Calculated properties

crystal & system & theory & remark & result \\
\hline
GaAs & H$_{\mathrm{i}}$–S$_{\mathrm{As}}$ center, net spin 0 μB at charge +2 and 1 μB at charge +1, in a metastable form at charge +2 & HSE06 & one charge is never the lowest (negative U); the pair isn't bound at some charges & mass-weighted lattice relaxation ΔQ between the +2 and +1 charge states 3.59 amu^½ Å; largest single-atom relaxation between charge states +2 and +1 0.36 angstrom \\
InP & S$_{\mathrm{i}}$, in the lowest form on its migration path & PBEsol & the same calculation in r2SCAN missed its lab check & lowest principal value of the force dipole tensor at defect charge q = 0 (positive when it dilates the crystal) 4.6 eV; median of the three elastic dipole tensor eigenvalues for the defect with charge 0 (positive when the crystal tends to expand) 4.8 eV; largest eigenvalue of the defect force-dipole tensor at charge 0 (positive when the defect expands the lattice) 16.5 eV \\